First-principles data

At the DFT-PBEsol level, Ag substituting for Ir in Ti6IrPd (Pm-3) (1 in 4) shows a substitution energy of 2.0 eV.